- CrBC [P-6m2, #187]: DFT-LDA E_f 0.2 eV per atom
- Pb2CdI6 [P3m1]: r²SCAN (remark: doubtful: it includes the strain energy of another functional's geometry) E_f -0.9 eV per atom